DFT results

crystal, space group, theory, cell volume per atom [Å3/atom]
Cu6NiCo, P4/mmm, r²SCAN, 11.4